At the PBEsol level, Ti<sub>3</sub>Bi [Pm-3n] shows a formation energy of -0.2 eV per atom. According to PBEsol, Zn2AsBr [I-42d] has a formation energy of -0.4 eV per atom.